Computed values

| Compound | Space group | Theory | Result |
|---|---|---|---|
| Co2Pt | Pnma | DFT (r2SCAN) | mean Bader charge (Co) 0.38 e; mean Bader charge (Pt) -0.75 e |
| Hg3SnSe2F6 | C2/m | DFT (r2SCAN) | mean Bader charge (Hg) 0.68 e; mean Bader charge (Sn) 2.82 e; mean Bader charge (Se) -0.13 e; mean Bader charge (F) -0.76 e |
| MgPd2Si | Pnma | DFT (r2SCAN) | mean Bader charge (Mg) 1.62 e; mean Bader charge (Pd) -0.94 e; mean Bader charge (Si) 0.25 e |
| NaTlZnI₄ | P2₁/m | r2SCAN+rVV10 | mean Bader charge (Na) 0.88 e; mean Bader charge (Tl) 0.65 e; mean Bader charge (Zn) 0.80 e; mean Bader charge (I) -0.58 e |
| GdPd2Si2 | I4/mmm | DFT (r2SCAN) | mean Bader charge (Gd) 1.65 e; mean Bader charge (Pd) -0.81 e; mean Bader charge (Si) -0.01 e |
| DyNi₂B₂C | I4/mmm | DFT (r2SCAN) | mean Bader charge (Dy) 1.77 e; mean Bader charge (Ni) -0.13 e; mean Bader charge (B) 0.48 e; mean Bader charge (C) -2.47 e |
| Zr₅TiZn₄ | P4/mmm | DFT (r2SCAN) | mean Bader charge (Zr) 0.86 e; mean Bader charge (Ti) 0.17 e; mean Bader charge (Zn) -1.12 e |
| ScNi₁₂Sn₃ | P4/mmm | DFT (r2SCAN) | mean Bader charge (Sc) 1.51 e; mean Bader charge (Ni) -0.27 e; mean Bader charge (Sn) 0.57 e |
| C₂H₂F₃NO | P2₁2₁2₁ | r2SCAN+rVV10 | mean Bader charge (C) 1.92 e; mean Bader charge (H) 0.34 e; mean Bader charge (O) -1.24 e; mean Bader charge (N) -1.28 e; mean Bader charge (F) -0.67 e |
| Y₃Ni₇Si₂ | R-3m | DFT (r2SCAN) | mean Bader charge (Y) 1.59 e; mean Bader charge (Ni) -0.71 e; mean Bader charge (Si) 0.10 e |
| K₂AcNpO₆ | P2₁/c | DFT (r2SCAN) | mean Bader charge (K) 0.86 e; mean Bader charge (Ac) 2.31 e; mean Bader charge (Np) 2.93 e; mean Bader charge (O) -1.16 e |
| TlCuHfSe₃ | Cmcm | DFT (r2SCAN) | mean Bader charge (Tl) 0.64 e; mean Bader charge (Cu) 0.33 e; mean Bader charge (Hf) 2.08 e; mean Bader charge (Se) -1.02 e |
| perovskite HoGaO₃ | - | DFT (r2SCAN) | mean Bader charge (Ho) 2.20 e; mean Bader charge (Ga) 1.99 e; mean Bader charge (O) -1.40 e |
| Sr₂CaRh₄Sn₃ | P-4m2 | DFT (r2SCAN) | mean Bader charge (Sr) 1.41 e; mean Bader charge (Ca) 1.25 e; mean Bader charge (Rh) -1.04 e; mean Bader charge (Sn) 0.03 e |
| SmRuSi | P4/nmm | DFT (r2SCAN) | mean Bader charge (Sm) 1.39 e; mean Bader charge (Ru) -1.03 e; mean Bader charge (Si) -0.36 e |
| V2Ni3Rh3 | Pmmm | DFT (r2SCAN) | mean Bader charge (V) 1.23 e; mean Bader charge (Ni) -0.19 e; mean Bader charge (Rh) -0.63 e |
| CsMnTiS₃ | P-1 | DFT (r2SCAN) | mean Bader charge (Cs) 0.82 e; mean Bader charge (Mn) 1.10 e; mean Bader charge (Ti) 1.71 e; mean Bader charge (S) -1.21 e |
| SrSnO3 | Cmcm | DFT (r2SCAN) | mean Bader charge (Sr) 1.60 e; mean Bader charge (Sn) 2.50 e; mean Bader charge (O) -1.37 e |
| BaGdCuSe₃ | Cmcm | r2SCAN+rVV10 | mean Bader charge (Ba) 1.45 e; mean Bader charge (Gd) 1.83 e; mean Bader charge (Cu) 0.30 e; mean Bader charge (Se) -1.19 e |
| YScPd₂ | P4/mmm | DFT (r2SCAN) | mean Bader charge (Y) 1.63 e; mean Bader charge (Sc) 1.60 e; mean Bader charge (Pd) -1.62 e |
| Y₃NiSi₃ | C2/m | DFT (r2SCAN) | mean Bader charge (Y) 1.56 e; mean Bader charge (Ni) -0.75 e; mean Bader charge (Si) -1.31 e |
| ScZrSi | P4/nmm | DFT (r2SCAN) | mean Bader charge (Sc) 1.53 e; mean Bader charge (Zr) 0.60 e; mean Bader charge (Si) -2.13 e |
| NdCoSi2 | Cmcm | DFT (r2SCAN) | mean Bader charge (Nd) 1.52 e; mean Bader charge (Co) -0.82 e; mean Bader charge (Si) -0.35 e |
| C₁₂H₈O₃ | P-1 | r2SCAN+rVV10 | mean Bader charge (C) 0.24 e; mean Bader charge (H) 0.08 e; mean Bader charge (O) -1.18 e |